With GGA-PBEsol, we obtain for a (010)-oriented Hf₂ZrTiN₄ surface [#12] (6.3 Å film) a calculated energy gap of 0.00 eV.
Calculations on OsTlO₃ [#148] with GGA-PBEsol yield an elastic constant C44 of 13.85 GPa, a Poisson's ratio ν_H in the Hill approximation of 0.283, a polycrystalline longitudinal elastic wave velocity v_l of 2.645 km s⁻¹, a polycrystalline shear wave velocity of 1.454 km s⁻¹ and an elastic Debye temperature θ_D of 190.0 K.
Calculations on YScSi₃Ge₃ [#12] with PET-OMat-S (machine-learned potential) yield a G_Hill of 47.36 GPa, a polycrystalline Young's modulus (Hill) of 118.4 GPa, a highest Gamma-point phonon wavenumber of the calculated cell of 405.0 cm^-1, an enthalpy of mixing ΔH_mix from the C2/m end members Y₂Si₃Ge₃ and Sc₂Si₃Ge₃ of 14.10 meV/atom, a Poisson's ratio ν_H in the Hill approximation of 0.250 and a polycrystalline longitudinal elastic wave velocity v_l of 5.456 km s⁻¹.
With r2SCAN+D3(BJ), we obtain for a sheet of BSe [P-3m1] (2 layers) an average electron effective mass of 0.35 m_0.